Task: estimate the GFN1-xTB (tight binding) result for CuPt-ordered AlGaAs₂ (remark: without LO-TO splitting).
Answer: ω_max(Γ) 323 cm-1

Q: What does GGA-PBE give for Li2MnAg2Ge3 [Pn-3m]?
A: The largest single-site spin moment (m_max) is 3.980 μ_B.